Computed values

r²SCAN gives Be2 Ga1 N5 Si2(10-1) surface (No. 4) a surface formation energy of 1.64 J/m2.
r²SCAN predicts that As2 Mg1 Ni4(201) surface (No. 136) (treated as non-magnetic) has a surface formation energy of 1.29 J/m2.
r2SCAN+rVV10 gives F4 O20 Sb1 Sr8 Ta3 Zn4(100) surface (No. 1) a surface formation energy of 1.19 J/m2.
r²SCAN gives As1 Se2 Si1 Zr2(001) surface (No. 47) a surface formation energy of 0.58 J/m2.
r²SCAN gives the (010) surface of ZnBeSe2 (Pmc21) a surface formation energy of 0.37 J/m2.
r²SCAN gives the (10-11) surface of PbAs2O6 (P-31m) a surface formation energy of 0.57 J/m2.
r2SCAN+rVV10 gives K1 Te3 W3(10-11) surface (No. 148) a surface formation energy of 0.49 J/m2.
r²SCAN gives Ba3 Ge1 I2(021) surface (No. 12) a surface formation energy of 0.33 J/m2.
r2SCAN+rVV10 predicts that Cs2 Pt1 Te2(231) surface (No. 12) has a surface formation energy of 0.41 J/m2.
r²SCAN predicts that C31 Si33(110) surface (No. 215) has a surface formation energy of 2.85 J/m2.
r²SCAN gives Ga5 Zn1 Zr2(101) surface (No. 139) a surface formation energy of 1.39 J/m2.
r²SCAN gives Al2 Ba1 Ir4 Zr2(001) surface (No. 129) a surface formation energy of 0.20 J/m2.
r²SCAN predicts that Cu4 Li1 Th1(331) surface (No. 216) has a surface formation energy of 1.44 J/m2.
r²SCAN gives C1 O1 Sc2(001) surface (No. 141) a surface formation energy of 1.31 J/m2.
r²SCAN gives the (001) surface of N-Nb2O5 (C2/m) a surface formation energy of 0.59 J/m2.
r²SCAN predicts that Al1 Ga1 O3(01-12) surface (No. 161) has a surface formation energy of 1.75 J/m2.